Simulation summary

Task: estimate the r2SCAN result for Ca2La3Pd2 in C2/m (remark: metallic, and in good metals electrons carry most of the heat).
Answer: bulk over shear modulus 2.01, longitudinal sound speed 3.21 km/s, transverse sound speed 1.75 km/s, mean sound speed 1.96 km/s, Debye temperature 184 K and minimum lattice thermal conductivity 0.37 W/(m K)

Q: What does r2SCAN give for low-temperature lithium arsenate?
A: The bulk over shear modulus is 1.74, the longitudinal sound speed is 6.27 km/s, the transverse sound speed is 3.58 km/s, the mean sound speed is 3.97 km/s, the Debye temperature is 543 K and the minimum lattice thermal conductivity is 1.6 W/(m K).

Task: estimate the r²SCAN+rVV10 result for C₁₂H₁₆CoN₆O₂S₂ in P1̄, No. 2.
Answer: bulk over shear modulus 2.32, longitudinal sound speed 3.65 km/s, transverse sound speed 1.91 km/s, mean sound speed 2.14 km/s, Debye temperature 292 K and minimum lattice thermal conductivity 0.88 W/(m K)

In experiments on CsC8 (phase not stated), the Debye temperature is 341 K (calorimetric, low-temperature calorimetry).
Q: What does r2SCAN give for cesium graphite in P6₂22, No. 180 (remark: metallic, and in good metals electrons carry most of the heat)?
A: The bulk over shear modulus is 1.48, the longitudinal sound speed is 8.13 km/s, the transverse sound speed is 4.85 km/s, the mean sound speed is 5.37 km/s, the Debye temperature is 661 K and the minimum lattice thermal conductivity is 1.7 W/(m K).